Simulation summary

rev-vdW-DF2 predicts that the reaction B2* → 2 B* on Ru(10-15) (remark: this method missed its lab check) has a barrier height from the adsorbed reactant to the transition state of 0.49 eV.
rev-vdW-DF2 gives *Si$_{2}$H$_{6}$ → *SiH$_{3}$SiH$_{2}$ + *H on (CH$_{3}$)$_{3}$CN*-precovered Mo(110), 2.9 (CH$_{3}$)$_{3}$CN* nm⁻² (periodic surface cell of 1.75 square nanometres) (remark: this method missed its lab check on clean surfaces' barriers; it may split as it lands; the saddle is mainly another motion than the bond's breaking) a barrier height from the adsorbed reactant to the transition state of 0.27 eV.